DFT results

Formula & System & Functional & Remark & Result \\
\hline
reaction O2* → 2 O* on Ir(111) precovered with 1.9 (MeCp) per nm² & surface cell area 1.61 nm² & r²SCAN+rVV10//rev-vdW-DF2 & the same calculation in rev-vdW-DF2 missed its lab check on clean surfaces' barriers & activation barrier from the adsorbed reactant 0.17 eV; reverse activation barrier from the separately adsorbed products 2.69 eV \\
CH₃CHC(ads) → CH₂CHC(ads) + H(ads) on Si-terminated NiSi₂(111) & - & rev-vdW-DF2 & this method missed its lab check & activation barrier from the adsorbed reactant 1.08 eV \\
AlI₂* dissociation to AlI* + I* on the CoAl(110) surface exposing both Al and Co & - & optB88-vdW//rev-vdW-DF2 & the same calculation in rev-vdW-DF2 missed its lab check; a bond is so stretched that an adsorbate may be little more than its pieces & activation barrier from the adsorbed reactant 0.17 eV \\
SiH₃SiH₂* dissociation into SiH₃* and SiH₂* on W(110) & - & rev-vdW-DF2 & this method missed its lab check; an adsorbate has partly split; the path may rise further; the barrier may be far too high, as the path may not begin at the reactant's lowest pose; only an estimate, as no saddle converged; further bonds break past the saddle & activation barrier from the adsorbed reactant 2.18 eV \\
Rh(PF₃)₃* → Rh(PF₃)₂* + PF₃* on Si-terminated RhSi(011) (MnP-type, b < a < c) & - & rev-vdW-DF2 & this method missed its lab check & activation barrier from the adsorbed reactant 0.69 eV \\
splitting of surface-bound NH₂NH into surface-bound NHNH and one hydrogen adatom on the (001) face of beta-Mo₂N terminated by molybdenum and nitrogen & - & optB88-vdW//rev-vdW-DF2 & the same calculation in rev-vdW-DF2 missed its lab check & activation barrier from the adsorbed reactant 0.80 eV \\
reaction Ti(N(CH3)2)3* → Ti(N(CH3)2)2* + N(CH3)2* on N/Ti-terminated TiN(100) & - & rev-vdW-DF2 & this method missed its lab check & activation barrier from the adsorbed reactant 1.60 eV \\
the reaction SiN(CH3)2* → N(CH3)2* + Si* on Ni/Si-terminated NiSi(111) & - & RPBE//rev-vdW-DF2 & - & activation barrier from the adsorbed reactant 0.34 eV \\
the reaction Si3H8* → SiH3SiH2SiH2* + H* on Si-terminated ZrSi2(021) (axes c < a < b) & - & optB88-vdW//rev-vdW-DF2 & the same calculation in rev-vdW-DF2 missed its lab check; a pose with a barely broken bond is lower & activation barrier from the adsorbed reactant 0.25 eV \\
CH₃NH(ads) → CH₃N(ads) + H(ads) on Si-terminated C54-phase TiSi₂(111) & - & rev-vdW-DF2 & this method missed its lab check & activation barrier from the adsorbed reactant 1.02 eV \\
bond scission of adsorbed CH₃NC that gives CH₂NC* and H* on rhodium (111) & - & rev-vdW-DF2 & this method missed its lab check & activation barrier from the adsorbed reactant 0.88 eV \\
the reaction cyclo[C(C(CH2)(CH3))CHCHC(CH3)CHCH]* → cyclo[C(C(CH)(CH3))CHCHC(CH3)CHCH]* + H* on Ru(10-11) & - & rev-vdW-DF2 & this method missed its lab check & activation barrier from the adsorbed reactant 0.42 eV; energy of the transition state relative to the gas-phase reactant -3.76 eV \\
bond scission of adsorbed CH₃C(C)CH₃ that gives CH₃C(C)CH₂* and H* on molybdenum (110) & - & optB88-vdW//rev-vdW-DF2 & the same calculation in rev-vdW-DF2 missed its lab check & activation barrier from the adsorbed reactant 0.50 eV \\
decomposition of adsorbed CHCHCH to adsorbed C₂H₂ and adsorbed CH on Al-terminated θ-CuAl₂(001) & - & rev-vdW-DF2 & this method missed its lab check; a much lower path may exist & activation barrier from the adsorbed reactant 1.59 eV \\
Al(C₂H₅)₃Cl* dissociation to Al(C₂H₅)₃* + Cl* on the NiAl(110) surface exposing both Al and Ni & - & r²SCAN+rVV10//rev-vdW-DF2 & the same calculation in rev-vdW-DF2 missed its lab check; only an estimate, as no saddle converged & activation barrier from the adsorbed reactant 0.43 eV \\
the reaction CH3CH* → CH2CH* + H* on Mo/Si-terminated tetragonal MoSi2(110) & - & optB88-vdW//rev-vdW-DF2 & the same calculation in rev-vdW-DF2 missed its lab check & activation barrier from the adsorbed reactant 0.59 eV \\
SiCl₃OH* → SiCl₃* + OH* on Si-terminated tetragonal WSi₂(112) & - & r²SCAN+rVV10//rev-vdW-DF2 & the same calculation in rev-vdW-DF2 missed its lab check; the saddle is mainly another motion than the bond's breaking & activation barrier from the adsorbed reactant 0.81 eV; energy of the transition state relative to the gas-phase reactant 0.21 eV \\
reaction Si(CH3)(N(C(CH3)(NCH(CH3)2))(CH(CH3)2))* → SiN(C(CH3)(NCH(CH3)2))(CH(CH3)2)* + CH3* on Cu(111) & - & r²SCAN+rVV10//rev-vdW-DF2 & the same calculation in rev-vdW-DF2 missed its lab check & activation barrier from the adsorbed reactant 1.21 eV \\
bond scission of adsorbed SiHCl₃ that gives SiHCl₂* and Cl* on cobalt (0001) & - & rev-vdW-DF2 & this method missed its lab check; it probably has a faster way to split; the saddle is mainly another motion than the bond's breaking; a reactant or product has no intact minimum; further bonds break past the saddle & activation barrier from the adsorbed reactant 0.38 eV; energy of the transition state relative to the gas-phase reactant -0.03 eV \\
reaction Ti(N(CH3)2)2(CH3)Cl* → Ti(N(CH3)2)2Cl* + CH3* on Al-terminated γ-TiAl(110) & - & r²SCAN+rVV10//rev-vdW-DF2 & the same calculation in rev-vdW-DF2 missed its lab check; the slab's lower magnetic state isn't used & activation barrier from the adsorbed reactant 0.65 eV \\
the reaction chain-C6* → CCCC* + C2* on Al-terminated Al3Ti(110) & chain-C6: a chain of bare carbon atoms & RPBE//rev-vdW-DF2 & - & activation barrier from the adsorbed reactant 1.21 eV \\
reaction SiF₂N(CH₃)₂* → N(CH₃)₂* + SiF₂* on Si-terminated PtSi(011) (axes b < a < c) & - & optB88-vdW//rev-vdW-DF2 & the same calculation in rev-vdW-DF2 missed its lab check & activation barrier from the adsorbed reactant 0.66 eV \\
the reaction SiI2N(C(CH3)(NCH(CH3)2))(CH(CH3)2)* → SiIN(C(CH3)(NCH(CH3)2))(CH(CH3)2)* + I* on Ni-terminated δ-Ni2Si(100) (axes b < a < c) & - & RPBE//rev-vdW-DF2 & - & activation barrier from the adsorbed reactant 0.25 eV \\
BN_ads → B_ads + N_ads on IrAl(110), Al/Ir-terminated & - & rev-vdW-DF2 & this method missed its lab check & activation barrier from the adsorbed reactant 1.66 eV \\